DFT results

Calculations on Al3 B2 Ga2 P7 [R3m] with PET-OMat-S (machine-learned potential) (remark: without LO-TO splitting) yield a top optical phonon of 704 cm⁻¹.
With DFT (r2SCAN), we obtain for Ni4 Pt1 [I4/m] (under uniaxial strain of -4.5% in the [110] direction) a volume of 11.5 Å³ per atom.
With DFT (r2SCAN), we obtain for Ac4N2Se2O [Cm] a shear modulus (Hill average) of 22.50 GPa, a Young's modulus (Hill average) of 58.65 GPa, a highest zone-centre vibration of the computed cell of 521.6 cm⁻¹, a Poisson's ratio (Hill average) of 0.303, a longitudinal speed of sound in a polycrystal of 3.355 km/s and a transverse speed of sound in a polycrystal of 1.782 km/s.
Calculations on H1 Mg2 Sb1 [P4/nmm] with hybrid DFT (HSE06) yield a density of states within about 0.2 eV of the Fermi level of 0.038 states/eV per atom.
With hybrid DFT (HSE06), we obtain for Ag1 C2 K1 [P4/mmm] ((110) plane strained biaxially by -2.25%, remaining dimensions unchanged) a lowest optical phonon at the zone centre (negative if imaginary) of 67.13 cm⁻¹.
Calculations on Fr2 H3 Rb1 [I4/mmm] with revTPSS yield a hole mass (harmonic mean over directions) of 0.713 m_e.
Calculations on Mg1 Sc2 Zr1 [P4/mmm] with HSE12s+SOC yield a density of states within about 0.2 eV of the Fermi level of 0.760 states/eV per atom and a mean Fermi velocity of 2.858 10⁵ m/s.
Calculations on SrMo2Si2C [P4/mmm] with DFT-PBEsol (remark: without LO-TO splitting) yield a top optical phonon of 574 cm⁻¹.